{"formula": "ZrSiC2", "sg": "P6_3mc, No. 186", "case": "(0001) in-plane biaxial strain of -2.25%, no out-of-plane cell relaxation", "xc": "M11", "calculated electronic band gap [eV]": 5.78}